DFT results

According to r2SCAN, cubic Mn (100) (space group P4₁32) (terminated by 2 Mn, with Mn beneath) has a tensile surface stress averaged over directions of 0.5 N/m.
At the r2SCAN level, orthorhombic Mo₂IrB₂ (100) (space group Pnnm) (Mo-terminated, with IrB₂ beneath) shows a tensile surface stress averaged over directions of 3.7 N/m.
According to r²SCAN+rVV10, the (010) surface of LaYbSe3 (space group Cmcm) (ending in half a plane of La over 2 Se) has a tensile surface stress averaged over directions of -0.5 N/m.
At the r²SCAN+U level, rhombohedral NiMnF₆ (011̄2) (space group R3̄) (F-terminated, with 2 F beneath) shows a tensile surface stress averaged over directions of 0.4 N/m.
At the r²SCAN+U level, α-MnMoO₄ (010) (space group C2/m) (terminated by 2 O (out of 6 O), with Mn, a half layer of Mo, 4 O (out of 6 O) and Mn₂Mo₂O₄ beneath) shows a tensile surface stress averaged over directions of 0.6 N/m.
According to r²SCAN+rVV10, monoclinic ordered GeTe₀.₇₅Se₀.₂₅ (001) (space group P2/c) (terminated by 2 Ge, with Te₃Se beneath) has a tensile surface stress averaged over directions of 0.2 N/m.
According to r2SCAN, gamma-TeO₂ (001) (O-terminated, with Te beneath) has a tensile surface stress averaged over directions of 1.0 N/m.
According to r2SCAN, hexagonal BaNi₉P₅ (0001) (space group P6₃/mmc) (terminated by a half layer of Ba, with P beneath) has a tensile surface stress averaged over directions of 0.4 N/m.
According to r2SCAN, the (100) surface of SmAgAs2 (space group P4/nmm) (ending in SmAgAs2 over SmAgAs2) has a tensile surface stress averaged over directions of 0.5 N/m.
At the r2SCAN level, orthorhombic Zn₂TiO₄ (101) (space group Imma) (terminated by a half layer of Zn, with Zn and 4 O beneath) shows a tensile surface stress averaged over directions of -1.6 N/m.
At the r2SCAN level, Ruddlesden–Popper Sr₄Ru₃O₁₀ (001) (space group Cmce) (terminated by 3 O, with Sr₄Ru₃O₄ beneath) shows a tensile surface stress averaged over directions of 0.2 N/m.
At the r2SCAN level, orthorhombic Ta₃GeN (130) (space group Cmcm) (Ge-terminated, with Ta beneath) shows a tensile surface stress averaged over directions of 3.7 N/m.